Simulation summary

## AuCd-type MoPt, -1% uniaxial strain along [100]
PBEsol results
density of states within about 0.2 eV of the Fermi level: 0.736 states/eV per atom
mean Fermi velocity: 3.677 10⁵ m/s
energy relative to the unstrained cell: 2.447 meV/atom
uniaxial stress, positive in tension: -5.267 GPa

## MgTaAu6 [P4/mmm, No. 123], +2.4% biaxial strain in the (100) plane, other dimensions held
HSE06 results
density of states within about 0.2 eV of the Fermi level: 0.428 states/eV per atom
energy relative to the unstrained cell: 15.72 meV/atom
mean in-plane stress, positive in tension: 5.487 GPa

## rutile VO2 [P42/mnm], -1.5% uniaxial strain along [110]
PBEsol results
density of states within about 0.2 eV of the Fermi level: 0.499 states/eV per atom
spin polarisation near the Fermi level: 85.88 %
largest spin moment on one atom: 0.875 μB
energy relative to the unstrained cell: 3.260 meV/atom
uniaxial stress, positive in tension: -7.396 GPa

## FrCs2Ag3Sb2 [R-3m, No. 166]
PBEsol results
density: 6.097 g/cm³
mean distance to the nearest neighbour: 3.149 Å
lattice constant a: 6.590 Å
lattice constant c: 22.94 Å
mean distance from the Cs site to its 14 nearest neighbours: 3.922 Å

## BaSn3S4 [Cmmm, No. 65]
r²SCAN results
density: 4.807 g/cm³
mean distance to the nearest neighbour: 2.952 Å
lattice constant a: 8.482 Å
lattice constant b: 11.96 Å
lattice constant c: 4.234 Å
mean distance from the Sn site to its 6 nearest neighbours: 2.969 Å

## MnNi6Ga [P4/mmm, No. 123]
LAK results
calculated band gap: 0.00 eV

## Ca3Cu3As2Sb [P-62m]
MACE-MPA-0 (machine-learned potential) results
lowest optical phonon at the zone centre (negative if imaginary): 60.64 cm⁻¹

## Na2H4ScO4Cl [P4/nmm, No. 129]
MACE-MPA-0+D3(BJ) (machine-learned potential) results
bulk modulus: 29 GPa

## BaPb2P2O8 [R3m, No. 160]
LAK results
hole mass (harmonic mean over directions): 2.405 m_e

## TiSnTaS6 [P3m1, No. 156], -1% uniaxial strain along [11-20]
r²SCAN results
density of states within about 0.2 eV of the Fermi level: 0.295 states/eV per atom

## C8H12Cl4N4O2V2 [P-1, No. 2], at 0.5 GPa
r²SCAN+D3(BJ) results
net moment: 0.06 μB per atom

## WReSeTe3 [P3m1, No. 156]
rev-vdW-DF2 results
energy of formation: -0.01 eV per atom

## Ru2PdSi2 [P4/mbm, No. 127]
rMS-RPBEl results
remark: doubtful: it includes the strain energy of another functional's geometry
energy of formation: -0.50 eV per atom

## SnPtSSe3 [Pm, No. 6]
HSE06+D3 results
volume: 22.9 Å³ per atom

## BeAs2 [C2/c, No. 15], +1.6% biaxial strain in the (001) plane
TPSSh results
calculated smallest direct gap: 0.932 eV

## Ag2Sn2SiGeSe8 [C2, No. 5]
PBEsol results
density of states within about 0.4 eV of the Fermi level: 0.356 states/eV per atom